r2SCAN+SOC gives a Sb dopant on a Sn site (Sb_Sn) in NbSnTiZn [Pmmm] (on 1 of 8 sublattice sites) (remark: doubtful: it includes the strain energy of another functional's geometry) a substitution energy of 0.07 eV.
r²SCAN gives BrO9V4 [P1] (distant pair) a calculated width of the largest electronic gap close to EF of 1.657 eV and a calculated occupied-unoccupied gap of 0.025 eV.
HSE gives Ag2As2Cs3K [Pm] a mean atomic volume of 36.2 Å³ per atom.
HSE predicts that a C dopant on a N site (C_N) (next to 6 Ta) in MoN3Ta2 [P-6m2] (on 1 of 12 sublattice sites) has a DOS within ~0.4 eV of EF of 0.195 states/eV per atom.
GGA-PBEsol gives the (101) surface of Cr2B (dichromium boride) [I4/mcm] (8.1 Å thick film) a DOS within ~0.2 eV of EF of 0.992 states/eV per atom.
vdW-DF2 predicts that an As dopant on a Te site (As_Te) in Cd3HgSe2Te2 [Amm2] (on 1 of 8 sublattice sites) (remark: doubtful: it includes the strain energy of another functional's geometry) has a substitution energy of 1.25 eV.
r²SCAN gives As8ScTi7 [Cm] an enthalpy of formation of -1.12 eV atom⁻¹.
GGA-PBEsol gives Al6Nb3Pt6Ti [Pmm2] a longitudinal acoustic velocity (polycrystalline average) of 5.104 km/s, a transverse acoustic velocity vT in polycrystalline form of 2.700 km/s and a Debye temperature from elastic wave velocities of 361.5 K.
mBEEF gives Nb3Ge2 [P4/mbm] (remark: doubtful: it includes the strain energy of another functional's geometry) an enthalpy of formation of -0.49 eV atom⁻¹.
HSE12s gives Ga2LaMgNi2(11-20) [P-3m1] (8.4 Å thick film) a calculated band gap of 0.00 eV.
r²SCAN predicts that Au substituting for Cu (site 1 of 2) in Ag3Cu4 [R3] (1 in 16) has a substitution energy of -0.35 eV.
GGA-PBEsol gives Pt5Ta4 [I4/mmm] a DOS within ~0.4 eV of EF of 0.871 states/eV per atom.